Calculated properties

r2SCAN predicts that tetragonal Ag4CuPd4 (I4/mmm, no. 139) has an interband ε2 (3 eV) of 9.8 and an interband ε2 (5 eV) of 4.6.

r2SCAN gives NiAs-type TiSe (P63/mmc) (remark: metallic, and in good metals electrons carry most of the heat) a bulk over shear modulus of 1.15, a longitudinal sound speed of 5.45 km/s, a transverse sound speed of 3.46 km/s, a mean sound speed of 3.80 km/s, a Debye temperature of 431 K and a minimum lattice thermal conductivity of 1.0 W/(m K).

r2SCAN gives monoclinic Hf5N3Sc (C2/m, no. 12) a mean Bader charge (Sc) of 1.49 e, a mean Bader charge (Hf) of 0.92 e and a mean Bader charge (N) of -2.04 e.

r2SCAN + SOC gives monoclinic C11H20AuClN2 (C2/c, no. 15) a valence spin splitting of 0.00 meV, a valence spin splitting coefficient α of 0.00 eV Å, a conduction spin splitting of 0.00 meV and a conduction spin splitting coefficient α of 0.00 eV Å.

r2SCAN predicts that monoclinic AgCo2In4Ti4 (P2/m, no. 10) has an elastic constant (C46) of 0.0 GPa.

r2SCAN predicts that orthorhombic Co3CuS8Sn2 (Imm2, no. 44) has a mean Bader charge (Cu) of 0.58 e, a mean Bader charge (Co) of 0.82 e, a mean Bader charge (Sn) of 1.67 e and a mean Bader charge (S) of -0.80 e.

r2SCAN+rVV10 gives Cs3CdIn3Br8 (R-3m) a formation energy of -1.26 eV/atom.

r2SCAN predicts that tetragonal AlBiNi2Zr2 (I-42d, no. 122) has an elastic constant (C11) of 241 GPa, an elastic constant (C12) of 67.9 GPa, an elastic constant (C13) of 65.1 GPa, an elastic constant (C33) of 235 GPa, an elastic constant (C44) of 67.9 GPa and an elastic constant (C66) of 68.0 GPa.

r2SCAN predicts that monoclinic Al12Mg16Mn (Cm, no. 8) has a largest spin moment within a sphere of 3.87 μB.

r2SCAN gives monoclinic Li4O12Te3Ti (P2, no. 3) a mean Bader charge (Li) of 0.91 e, a mean Bader charge (Ti) of 2.35 e, a mean Bader charge (Te) of 3.10 e and a mean Bader charge (O) of -1.28 e.

r2SCAN predicts that VCoCuAl (F-43m) has a permittivity at 633 nm (ε1) of 6.2 and a permittivity at 633 nm (ε2) of 16.

r2SCAN predicts that cubic Ba2MgO6Ta (Fm-3m, no. 225) has a shear modulus of 67.6 GPa, a Young's modulus of 172 GPa, a Poisson ratio of 0.27, a density of 6.94 g/cm³, a hydrostatic bulk modulus of 127 GPa and a universal anisotropy index of 0.06.

HSE06 gives monoclinic H3INNa (P21/m, no. 11) a calculated band gap of 4.61 eV.

r2SCAN+rVV10 gives orthorhombic AgK2S4V (Fddd, no. 70) a gap slope with pressure of -2.9 meV/GPa, a calculated gap slope with log volume of 0.06 eV, a calculated least direct gap slope with log volume of 0.19 eV and a hydrostatic bulk modulus of 22.3 GPa.

r2SCAN gives orthorhombic BaIn4Rh (Pmma, no. 51) an absorption of a small sphere in water (400 to 700 nm) of 16 μm²/μm³ and an absorption of a small sphere in water (700 to 1350 nm) of 3.9 μm²/μm³.

r2SCAN predicts that tetragonal IrMnZr2 (P4/mmm, no. 123) has a largest spin moment within a sphere of 3.44 μB.

r2SCAN+rVV10 gives trigonal ClH2I3Np2 (P3m1, no. 156) a mean Bader basin volume (Np) of 20.6 Å³, a mean Bader basin volume (H) of 7.8 Å³, a mean Bader basin volume (I) of 41.3 Å³ and a mean Bader basin volume (Cl) of 30.0 Å³.

r2SCAN predicts that hexagonal AgInLa (P-6m2, no. 187) has a resistivity times mean free path along worst axis of 32.0 ×10⁻¹⁶ Ω m² and a spin polarisation of current of 11 %.

r2SCAN gives the 119Sn Mössbauer spectrum of orthorhombic Au5Sn2Sr (Immm, no. 71) an isomer shift against CaSnO3 or SnO2 (Sn) of 1.92 mm/s, a quadrupole splitting (Sn) of -0.89 mm/s, a field gradient Vzz (Sn) of 10.4 ×10²¹ V/m² and a field gradient's asymmetry (Sn) of 0.44.

r2SCAN predicts that tetragonal Ba2Ga3Ge4In (P-4m2, no. 115) has a states at the Fermi level of 0.33 per eV per atom.

r2SCAN predicts that monoclinic InPd5 (C2/m, no. 12) has a formation energy of -0.34 eV/atom.

r2SCAN gives monoclinic Al7Mo2Zn2 (C2/m, no. 12) a quadrupole coupling size (Zn) of 26.0 MHz and a highest NQR line (Zn) of 7.78 MHz.

r2SCAN predicts that orthorhombic BS6Sc3 (Cmc21, no. 36) has a volume of 18.6 Å³/atom.

r2SCAN gives MgPd2Al (Fm-3m) a nearest neighbours (Mg–Pd) of 2.68 Å and a nearest neighbours (Pd–Al) of 2.68 Å.